* Si diffusion along the Σ11 (332)[1-10] symmetric tilt grain boundary in bcc W: GGA-PBEsol (remark: the same calculation in r2SCAN missed its lab check) segregation energy from the energetically most favorable site in bulk tungsten (negative if exothermic) -1.09 eV